DFT results

formula	space group	system	theory	substitution energy [eV]
AlAs	P42/mnm	Sn substituting for As, 1 in 16	DFT (PBEsol)	2.23
Ti3Ga2N	P4132	P substituting for N, 1 in 4	r2SCAN+SOC	1.88